| Crystal | System | Method | Remark | Result |
|---|---|---|---|---|
| SiO<sub>2</sub> on Si<sub>0.75</sub>Ge<sub>0.25</sub>(001) pseudomorphic to Si | Si atom (bonded to 3 Si at 2.34 to 2.44 Å; 2.1 Å from the defect's centre; 4.9 Å into the Si0.75Ge0.25 from the interface) at a Ge vacancy (charge -2; 6.3 Å into the Si0.75Ge0.25 from the interface) in a stack | HSE06 ΔSCF | atoms' shifts narrowly missed their lab check; one small model of the interface; the alloy is an ordered stand-in; the frozen core made Si's shifts 12% too large in test molecules; not converged with the cell's size | core-level Si 2p binding-energy shift (relative to the same atom without the defect) -1.19 eV |
| SiO2 on 4H-SiC(11-20) | Si atom (bonded to 2 O at 1.64 to 1.68 Å, 1 C at 1.94 Å and 1 Si at 2.52 Å; 1.5 Å from the defect's centre; 0.9 Å into the amorphous SiO2 from the interface) at an O vacancy (charge 0; 2.2 Å into the amorphous SiO2 from the interface) in a stack | HSE06 ΔSCF | atoms' shifts narrowly missed their lab check; one small model of the interface; the frozen core made Si's shifts 12% too large in test molecules; includes this model's interface dipole | core-level Si 2p binding-energy shift (relative to the mean line inside the 4H-SiC without the defect) 1.17 eV |
| Si(001)/SiO<sub>2</sub>/Hf<sub>0.5</sub>Zr<sub>0.5</sub>O<sub>2</sub> stack | Si atom (bonded to 1 O at 1.70 Å and 2 Si at 2.42 to 2.43 Å; 0.0 Å from the defect's centre; 0.1 Å into the Si from the Si/SiO2 interface at the channel's lower face) at a Si dangling bond (backed by two Si and one O) (charge -1; 0.1 Å into the Si from the Si/SiO2 interface at the channel's lower face) in a stack | r2SCAN ΔSCF on HSE06 geometries | atoms' shifts narrowly missed their lab check; one small model of the interface; the frozen core made Si's shifts 12% too large in test molecules | core-level Si 2p binding-energy shift (relative to the same atom without the defect) -1.61 eV |
| Si(001)/SiO<sub>2</sub>/HfO<sub>2</sub> stack | Si atom (bonded to 1 O at 1.61 Å and 3 Si at 2.33 to 2.35 Å; bonded to the added O; 7.5 Å into the Si from the Si/SiO2 interface at the channel's upper face) at interstitial O (charge 0; 6.5 Å into the Si from the Si/SiO2 interface at the channel's upper face) in a stack | r2SCAN ΔSCF on HSE06 geometries | atoms' shifts narrowly missed their lab check; one small model of the interface; the frozen core made Si's shifts 12% too large in test molecules | core-level Si 2p binding-energy shift (relative to the mean line inside the Si without the defect) 0.57 eV |
| Si(001)/SiO<sub>2</sub>/ZrO<sub>2</sub> stack | Si atom (bonded to 1 H at 1.48 Å, 2 O at 1.62 to 1.63 Å and 1 Si at 2.38 Å; bonded to the added H; 0.2 Å into the amorphous SiO2 from the Si/SiO2 interface at the channel's upper face) at interstitial H (charge 0; spin moment 1 μB; 1.3 Å into the amorphous SiO2 from the Si/SiO2 interface at the channel's upper face) in a stack | PBEsol ΔSCF on HSE06 geometries | atoms' shifts narrowly missed their lab check; one small model of the interface; the mean of any spin-split line; the frozen core made Si's shifts 12% too large in test molecules; includes this model's interface dipole | core-level Si 2p binding-energy shift (relative to the mean line inside the Si without the defect) 1.72 eV |
| 4H-silicon carbide | C–Mg complex (C<sub>i</sub>–Mg<sub>Si</sub>), 4H polytype, charge -2, on the Si site with 4 C at 1.88 to 1.89 Å and the C site with 4 Si at 1.88 to 1.90 Å, atom: Si with 5 C at 1.85 to 1.94 Å, 1.9 Å from the defect | HSE06 ΔSCF on r2SCAN geometries | such values missed their lab check; the frozen core may make Si's shifts 10 to 20% too large | core-level Si 2p binding-energy shift (relative to the same site in the perfect crystal) -1.10 eV; core-level Si 2p binding-energy shift (relative to the mean over Si's sites in the perfect crystal) -1.08 eV |
| zircon-type hafnium orthosilicate | Si–N complex (Si<sub>Hf</sub>–N<sub>O</sub>), charge +3, atom: Si with 4 O at 1.65 to 1.98 Å and 1 N at 1.85 Å, part of the defect | r2SCAN ΔSCF | such values missed their lab check; the frozen core may make Si's shifts 10 to 20% too large | core-level Si 2p binding-energy shift (relative to the perfect crystal) 2.53 eV; initial-state part of the Si 2p shift (relative to the perfect crystal) 2.77 eV; final-state (screening) part of the Si 2p shift (relative to the perfect crystal) -0.24 eV |
| pseudomorphic Si0.5Ge0.5 on Si(001) | Si atom (bonded to 2 Si at 2.37 to 2.50 Å and 1 Ge at 2.42 Å; 2.0 Å from the defect's centre; 2.1 Å into the Si0.5Ge0.5 from the interface) at a Ge vacancy (charge -1; spin moment 1 μB; 3.5 Å into the Si0.5Ge0.5 from the interface) in a stack | PBEsol ΔSCF on HSE06 geometries | atoms' shifts narrowly missed their lab check; one small model of the interface; the mean of any spin-split line; includes a move of the unpaired electrons, which photoemission may not show; the frozen core made Si's shifts 12% too large in test molecules | core-level Si 2p binding-energy shift (relative to the same atom without the defect) -0.17 eV |
| SiO<sub>2</sub>/Si(111) interface | Si atom (bonded to 4 Si at 2.36 to 2.42 Å; 2.4 Å from the defect's centre; 1.5 Å into the Si from the interface) at a Si vacancy (charge -1; spin moment 1 μB; 0.9 Å into the Si from the interface) in a stack | PBEsol ΔSCF on HSE06 geometries | atoms' shifts narrowly missed their lab check; one small model of the interface; the mean of any spin-split line; the carrier is trapped on other atoms nearby; the frozen core made Si's shifts 12% too large in test molecules | core-level Si 2p binding-energy shift (relative to the mean line inside the Si without the defect) -0.47 eV |
| a-SiO<sub>2</sub>/a-InGaZnO<sub>4</sub> stack | Si atom (bonded to 4 O at 1.57 to 1.77 Å; 2.8 Å from the defect's centre; 4.6 Å into the amorphous SiO2 from the interface) at an O vacancy (charge +2; 3.2 Å into the amorphous SiO2 from the interface) in a stack | PBEsol ΔSCF on HSE06 geometries | atoms' shifts narrowly missed their lab check; one small model of the interface; includes a wider rearrangement of the stack; atoms move off their sites; the frozen core made Si's shifts 12% too large in test molecules; not converged with the cell's size | core-level Si 2p binding-energy shift (relative to the mean line inside the amorphous SiO2 without the defect) 1.80 eV; initial-state part of the Si 2p shift (relative to the mean line inside the amorphous SiO2 without the defect) 1.99 eV |
| orthorhombic Hf<sub>0.5</sub>Zr<sub>0.5</sub>O<sub>2</sub>(100) slab supported on non-crystalline SiO<sub>2</sub> | Si atom (bonded to 3 O at 1.63 to 1.65 Å and 1 Si at 2.39 Å; 1.4 Å from the defect's centre; 4.1 Å into the amorphous SiO2 from the interface) at an O vacancy (charge 0; 3.0 Å into the amorphous SiO2 from the interface) in a stack | PBEsol ΔSCF on HSE06 geometries | atoms' shifts narrowly missed their lab check; one small model of the interface; the alloy is an ordered stand-in; the frozen core made Si's shifts 12% too large in test molecules | core-level Si 2p binding-energy shift (relative to the same atom without the defect) -0.59 eV; initial-state part of the Si 2p shift (relative to the same atom without the defect) -0.17 eV; final-state (screening) part of the Si 2p shift (relative to the same atom without the defect) -0.42 eV |
| Si2N2O on Si(001) | Si atom (bonded to 3 N at 1.67 to 1.74 Å and 1 O at 1.87 Å; 1.9 Å from the defect's centre; 2.1 Å into the amorphous Si2N2O from the interface) at an N vacancy (charge +1; 2.7 Å into the amorphous Si2N2O from the interface) in a stack | HSE06 ΔSCF | atoms' shifts narrowly missed their lab check; one small model of the interface; atoms move off their sites; the frozen core made Si's shifts 12% too large in test molecules | core-level Si 2p binding-energy shift (relative to the same atom without the defect) 1.31 eV |
| SiO2 on the polar faces of GaN | Si atom (bonded to 3 O at 1.60 to 1.72 Å and 1 N at 1.73 Å; 1.5 Å from the defect's centre; 1.0 Å into the amorphous SiO2 from the interface at the N face (000-1) of GaN) at an O vacancy (charge +2; 1.7 Å into the amorphous SiO2 from the interface at the N face (000-1) of GaN) in a stack | PBEsol ΔSCF on HSE06 geometries | atoms' shifts narrowly missed their lab check; one small model of the interface; atoms move off their sites; the frozen core made Si's shifts 12% too large in test molecules | core-level Si 2p binding-energy shift (relative to the mean line inside the amorphous SiO2 without the defect) 1.27 eV; initial-state part of the Si 2p shift (relative to the mean line inside the amorphous SiO2 without the defect) 1.94 eV; final-state (screening) part of the Si 2p shift (relative to the mean line inside the amorphous SiO2 without the defect) -0.67 eV |
| amorphous SiO2 between Ru(0001) electrodes with 1.1 more O per nm² | added Si atom (bonded to 9 Ru at 2.48 to 2.82 Å; in the electrode's outer plane) at Si on Ru's site (in the electrode's outer plane) in a stack | PBEsol ΔSCF on r2SCAN geometries | atoms' shifts narrowly missed their lab check; one small model of the interface; the shift's zero is unsure by a few tenths of an eV; the frozen core made Si's shifts 12% too large in test molecules | core-level Si 2p binding-energy shift (relative to the mean line 3 to 5.5 Å from the metal in the amorphous SiO2 without the defect) -3.52 eV; initial-state part of the Si 2p shift (relative to the mean line 3 to 5.5 Å from the metal in the amorphous SiO2 without the defect) -0.96 eV; final-state (screening) part of the Si 2p shift (relative to the mean line 3 to 5.5 Å from the metal in the amorphous SiO2 without the defect) -2.56 eV |
| Si4O5N2 on Si(001) | Si atom (bonded to 1 O at 1.62 Å, 1 F at 1.66 Å and 2 Si at 2.31 to 2.35 Å; bonded to the added F; 1.1 Å into the Si from the interface) at a regular Si-Si bond with added F (charge +1; 0.9 Å into the Si from the interface) in a stack | PBEsol ΔSCF on HSE06 geometries | atoms' shifts narrowly missed their lab check; one small model of the interface; the frozen core made Si's shifts 12% too large in test molecules | core-level Si 2p binding-energy shift (relative to the mean line inside the Si without the defect) 2.26 eV; initial-state part of the Si 2p shift (relative to the mean line inside the Si without the defect) 1.60 eV; final-state (screening) part of the Si 2p shift (relative to the mean line inside the Si without the defect) 0.66 eV |
| sinoite (disilicon dinitride oxide) | C–B complex (C<sub>N</sub>–B<sub>Si</sub>), charge 0, atom: Si with 1 O at 1.62 Å, 2 N at 1.71 to 1.72 Å and 1 C at 1.87 Å, 1.9 Å from the defect | r2SCAN ΔSCF | such values missed their lab check; the frozen core may make Si's shifts 10 to 20% too large | core-level Si 2p binding-energy shift (relative to the perfect crystal) -0.28 eV; initial-state part of the Si 2p shift (relative to the perfect crystal) -0.06 eV; final-state (screening) part of the Si 2p shift (relative to the perfect crystal) -0.22 eV |